Calculated properties

## LaY7O12(011) surface in C2/c, #15
DFT-r2SCAN results
ionization potential (IP): 5.51 eV

## Lu3YN4(0001) surface in P63/mmc, #194
DFT-r2SCAN results
ionization potential (IP): 3.79 eV

## Rb2ScAl9C2Se12(112) surface in P-4m2, #115
DFT-r2SCAN results
ionization potential (IP): 5.74 eV

## MgZnSe2(112) surface in P-4m2, #115
DFT-r2SCAN results
ionization potential (IP): 6.23 eV

## SnTa4Nb4O21(100) surface in P2/c, #13
DFT-r2SCAN results
ionization potential (IP): 6.45 eV

## spinel ZnGa2O4 in Fd-3m, (100) surface
DFT-r2SCAN results
ionization potential (IP): 6.35 eV

## Ba2ZnN2 in I4/mmm, (110) surface
DFT-r2SCAN results
ionization potential (IP): 2.67 eV

## MoSi2N4(0001) surface in P63/mmc, #194
r²SCAN+rVV10 results
ionization potential (IP): 5.40 eV

## Zn9B2N8(110) surface in P213, #198
DFT-r2SCAN results
ionization potential (IP): 4.26 eV

## Zr2GeSeS4(100) surface in P21/m, #11
DFT-r2SCAN results
ionization potential (IP): 5.58 eV

## HgBe3I6 in R-3, (11-20) surface
r²SCAN+rVV10 results
ionization potential (IP): 5.80 eV

## Zn2GeO4(21-31) surface in R-3, #148
DFT-r2SCAN results
ionization potential (IP): 6.80 eV

## KVO3(120) surface in Pbcm, #57
r²SCAN+U+rVV10 results
ionization potential (IP): 7.19 eV

## Na3As in P63cm, (11-20) surface
r²SCAN+rVV10 results
ionization potential (IP): 2.78 eV

## Sb(N3)3(010) surface in P-1, #2
r²SCAN+rVV10 results
ionization potential (IP): 7.06 eV

## MnAs2O6(10-12) surface in P-31m, #162
r²SCAN+U results
ionization potential (IP): 6.33 eV